DFT-r2SCAN predicts that Nb5PdAu4 (P4/mmm) has a Re(ε) at 633 nm of -9.0 and an imaginary part of the dielectric constant at a wavelength of 633 nm of 18.